Computed values

When scheelite-type barium tungsten oxide (shear strain of +4.5% between the [001] and [110] directions) is calculated with DFT-HSE06, the computed direct gap Eg,dir is 6.372 eV, the strain energy per atom is 2.972 meV atom⁻¹ and the shearing stress (τ) is 1.215 GPa.
When rhombohedral In₆Al₂P₃As₅ (R3m) is calculated with DFT-HSE06, the computed direct gap Eg,dir is 1.000 eV.
We ran DFT-HSE06 on cubic Ca₃GeO₅ (P4̄3m) (-1.5% (001) biaxial strain, out-of-plane dimension fixed) and found that its computed direct gap Eg,dir is 4.258 eV, its strain energy per atom is 5.131 meV atom⁻¹ and its average in-plane normal stress (+ tensile, − compressive) is -3.516 GPa.
When trigonal CaBePH (P3m1) is calculated with DFT-HSE06, the computed direct gap Eg,dir is 3.080 eV, the shear modulus (VRH average) is 61.48 GPa, the E_VRH is 144.5 GPa, the C11 is 188.8 GPa, the C12 is 44.46 GPa and the C13 is 28.64 GPa.
Experimentally, Bi2S3 (Pnma) has a smallest direct gap of 1.7 eV (electrodeposited film). We ran B3PW91 on orthorhombic bismuth trisulfide and found that its computed direct gap Eg,dir is 2.480 eV.
We ran DD-RSH-CAM on K2SrTa2O7 (I4/mmm) (-1% uniaxial strain along [110]) and found that its computed direct gap Eg,dir is 5.760 eV.
We ran DFT-HSE06 on rhombohedral HgZn₄Te₅ (R3m) ([0001] axis strained by +2%, remaining dimensions unchanged) and found that its computed direct gap Eg,dir is 1.147 eV.
We ran DFT-HSE06 on rhombohedral InGa₆P₇ (R3m) and found that its computed direct gap Eg,dir is 2.042 eV.
When Au2AlGaO4 (R-3m) is calculated with HISS, the computed direct gap Eg,dir is 2.861 eV.
We ran M05 on orthorhombic MgZn₅S₆ (C222) ([001] axis strained by -3%, remaining dimensions unchanged) and found that its computed direct gap Eg,dir is 4.562 eV and its optical transition energy (median) is 8.741 eV.
We ran HSE12 on orthorhombic sulphur (Pnnm) (+2.4% (010) biaxial strain, out-of-plane dimension fixed) and found that its computed direct gap Eg,dir is 3.769 eV.
When orthorhombic CaMgF₄ (Cmcm) is calculated with B1WC, the computed direct gap Eg,dir is 7.899 eV.